DFT results

| Compound | Symmetry | Case | Method | Remark | Result |
|---|---|---|---|---|---|
| In6P2SbAs3 | Pm | - | AM05 | doubtful: it includes the strain energy of another functional's geometry | formation energy referenced to the Pmm2 phases of In₃PAs₂ and In₃PSb₂ 6.538 meV/atom |
| tetragonal vanadium tantalum oxide (VTaO₄) | I4̄m2, No. 119 | (100) surface plane, 7.7 Å thick film | r²SCAN+rVV10 | - | maximum local spin moment 1.826 μB |
| rhombohedral vanadium tantalum carbide (VTaC₂) | R3̄m, No. 166 | (112̄0) surface plane, 4.6 Å thick film | GGA-PBE | - | E_vac − EF 4.16 eV |
| rhombohedral ordered Ga₀.₅Al₀.₅As₀.₅Sb₀.₅ (112̄0) | R3m, No. 160 | 10.6 Å thick film | GGA-PBE | - | surface energy γ 0.51 J/m^2 |